Simulation summary

According to BEEF-vdW on rev-vdW-DF2 geometries, an ordered monolayer of the alcohol C12H26O (R-OH → RO* + ½ H2, R = dodecyl) on bare Pt(111) surface (remark: this kind of calculation missed its lab check) has a surface density that minimises the energy per adsorbed molecule (3.75, 4.28 and 5 compared) of 3.75 molecules/nm².
According to BEEF-vdW on rev-vdW-DF2 geometries, an ordered monolayer of C6H6O (R-OH → RO* + H*, R = phenyl, H* on a surface anion) on bare anatase TiO2(101) (remark: this kind of calculation missed its lab check) has a surface density that minimises the energy per adsorbed molecule (2.58, 3.45 and 5.17 compared) of 3.45 molecules/nm².
According to r2SCAN+rVV10 on rev-vdW-DF2 geometries, an ordered monolayer of the thiol C11H22S (R-SH → RS* + ½ H2, R = undec-10-enyl) on bare Ir(111) surface (remark: this kind of calculation missed its lab check) has a surface density that minimises the energy per adsorbed molecule (3.93, 4.49 and 5.24 compared) of 3.93 molecules/nm².
At the rev-vdW-DF2 level, an ordered monolayer of the alkyne C20H38 (R-C≡CH → RCC* + ½ H2, R = octadecyl) on unmodified RuAl (110) surface (remark: this kind of calculation missed its lab check; r2SCAN+rVV10's magnetism here may be an artefact) shows a surface density that minimises the energy per adsorbed molecule (3.19, 3.99 and 5.32 compared) of 3.99 molecules/nm².
According to BEEF-vdW on rev-vdW-DF2 geometries, an ordered monolayer of the phosphonic acid C12H24F3O3P (R-PO(OH)2 → RPO3H* + ½ H2, R = 12,12,12-trifluorododecyl) on bare Cu(100) surface (remark: this kind of calculation missed its lab check) has a surface density that minimises the energy per adsorbed molecule (3.16, 3.94 and 4.51 compared) of 3.94 molecules/nm².
According to optB88-vdW on rev-vdW-DF2 geometries, an ordered monolayer of the thiol C6H6S (R-SH → RS* + ½ H2, R = phenyl) on bare Re(0001) surface (remark: this kind of calculation missed its lab check; at one density or more, a ring has leant over, and binds through its carbons) has a surface density that minimises the energy per adsorbed molecule (3.81, 4.36 and 5.08 compared) of 3.81 molecules/nm².
At the optB88-vdW on rev-vdW-DF2 geometries level, an ordered monolayer of the silanetriol C11H24O3Si (O-H* + R-Si(OH)3 → O-Si(OH)2R* + H2O, R = undec-10-enyl) on (0001) face of 4H-SiC fully covered with OH, one on each surface Si atom (remark: this kind of calculation missed its lab check; on the hexagonally stacked one of this polytype's two terraces; the silanes aren't cross-linked) shows a surface density that minimises the energy per adsorbed molecule (3.49, 4.07 and 4.88 compared) of 4.07 molecules/nm².
At the r2SCAN+rVV10 on rev-vdW-DF2 geometries level, an ordered monolayer of the thiol C2H6S (R-SH → RS* + H*, R = ethyl, H* on a surface anion) on unmodified GaN (10-10) surface (remark: this kind of calculation missed its lab check) shows a surface density that minimises the energy per adsorbed molecule (2.43, 3.04 and 4.06 compared) of 3.04 molecules/nm².